Computed values

| Crystal | Space group | Case | Theory | Remark | Result |
|---|---|---|---|---|---|
| zinc-blende magnesium telluride | - | electrons | PBEsol on HSE06 bands+SOC | - | drift mobility at 300 K 460 cm²/(V s); weighted mobility at 300 K 36 cm²/(V s); diffusion coefficient at 300 K 12 cm²/s; momentum relaxation time at 300 K 50 fs; acoustic branches share of resistance to nearest 5 percent 5; conductivity mass at 300 K 0.19 m_e |
| ZrO2 | P42/nmc | electrons | PBEsol on HSE06 bands | - | drift mobility at 300 K 34 cm²/(V s); weighted mobility at 300 K 31 cm²/(V s); diffusion coefficient at 300 K 0.88 cm²/s; momentum relaxation time at 300 K 16 fs; acoustic branches share of resistance to nearest 5 percent 5; conductivity mass at 300 K 0.86 m_e |
| wurtzite ZnSe | P63mc | holes | PBEsol on HSE06 bands+SOC | - | drift mobility at 300 K (a) 78 cm²/(V s); drift mobility at 300 K (c) 42 cm²/(V s) |
| tetragonal digallium pentatelluride (Ga2Te5) | I4/m | holes | PBEsol on HSE06 bands+SOC | The mobility isn't shown to be converged with the carriers' mesh of wavevectors | drift mobility at 300 K (a) 62 cm²/(V s); drift mobility at 300 K (c) 16 cm²/(V s) |
| trigonal InSiTe3 | P-31m | holes | PBEsol on HSE06 bands+SOC | - | drift mobility at 300 K (a) 290 cm²/(V s); drift mobility at 300 K (c) 120 cm²/(V s) |
| cubic ordered AlSb0.75As0.25 | P-43m | holes | PBEsol on HSE06 bands+SOC | - | drift mobility at 300 K 430 cm²/(V s); weighted mobility at 300 K 220 cm²/(V s); diffusion coefficient at 300 K 11 cm²/s; momentum relaxation time at 300 K 100 fs; acoustic branches share of resistance to nearest 5 percent 30; conductivity mass at 300 K 0.42 m_e |
| rhombohedral gallium(II) sulfide (GaS) | R-3m | holes | PBEsol on HSE06 bands | - | drift mobility at 300 K 73 cm²/(V s); weighted mobility at 300 K 79 cm²/(V s); diffusion coefficient at 300 K 1.9 cm²/s; momentum relaxation time at 300 K 22 fs; acoustic branches share of resistance to nearest 5 percent 25; conductivity mass at 300 K 0.53 m_e |
| monoclinic ordered Ga0.125Al0.875N | Cm | holes | PBEsol on HSE06 bands+SOC | - | drift mobility at 300 K 72 cm²/(V s); weighted mobility at 300 K 150 cm²/(V s); diffusion coefficient at 300 K 1.9 cm²/s; momentum relaxation time at 300 K 42 fs; acoustic branches share of resistance to nearest 5 percent 40; conductivity mass at 300 K 1.0 m_e |
| orthorhombic ordered Ga0.5Al0.5N | Pmc2_1 | electrons | PBEsol on HSE06 bands | - | drift mobility at 300 K 930 cm²/(V s); weighted mobility at 300 K 130 cm²/(V s); diffusion coefficient at 300 K 24 cm²/s; momentum relaxation time at 300 K 140 fs; acoustic branches share of resistance to nearest 5 percent 30; conductivity mass at 300 K 0.27 m_e |
| cubic ordered AlSb0.125As0.875 | F-43m | electrons | PBEsol on HSE06 bands | - | drift mobility at 300 K 760 cm²/(V s); weighted mobility at 300 K 100 cm²/(V s); diffusion coefficient at 300 K 20 cm²/s; momentum relaxation time at 300 K 120 fs; acoustic branches share of resistance to nearest 5 percent 5; conductivity mass at 300 K 0.29 m_e |
| beta-NaFeO2-type magnesium silicon nitride | - | electrons | PBEsol on HSE06 bands | - | drift mobility at 300 K (a) 360 cm²/(V s); drift mobility at 300 K (b) 360 cm²/(V s); drift mobility at 300 K (c) 230 cm²/(V s) |
| chalcopyrite zinc silicon arsenide | - | electrons | PBEsol on HSE06 bands+SOC | The power factor isn't converged with the carriers' mesh of wavevectors | drift mobility at 300 K (a) 620 cm²/(V s); drift mobility at 300 K (c) 300 cm²/(V s) |
| chalcopyrite cadmium silicon arsenide | - | electrons | PBEsol on HSE06 bands | - | drift mobility at 300 K 4400 cm²/(V s); weighted mobility at 300 K 110 cm²/(V s); diffusion coefficient at 300 K 110 cm²/s; momentum relaxation time at 300 K 230 fs; acoustic branches share of resistance to nearest 5 percent 5; conductivity mass at 300 K 0.092 m_e |
| anatase (titania) | - | electrons | PBEsol on HSE06 bands | The power factor isn't converged with the carriers' mesh of wavevectors | drift mobility at 300 K 190 cm²/(V s); weighted mobility at 300 K 150 cm²/(V s); diffusion coefficient at 300 K 4.9 cm²/s; momentum relaxation time at 300 K 67 fs; acoustic branches share of resistance to nearest 5 percent 0.00; conductivity mass at 300 K 0.63 m_e |
| 4H-SiC | P63mc | electrons | PBEsol on HSE06 bands | The power factor isn't converged with the carriers' mesh of wavevectors | drift mobility at 300 K 1300 cm²/(V s); weighted mobility at 300 K 870 cm²/(V s); diffusion coefficient at 300 K 34 cm²/s; momentum relaxation time at 300 K 270 fs; acoustic branches share of resistance to nearest 5 percent 20; conductivity mass at 300 K 0.36 m_e |
| gallium(III) phosphide (GaP) | - | holes | PBEsol on HSE06 bands+SOC | The power factor isn't converged with the carriers' mesh of wavevectors | drift mobility at 300 K 270 cm²/(V s); weighted mobility at 300 K 220 cm²/(V s); diffusion coefficient at 300 K 7.0 cm²/s; momentum relaxation time at 300 K 75 fs; acoustic branches share of resistance to nearest 5 percent 25; conductivity mass at 300 K 0.49 m_e |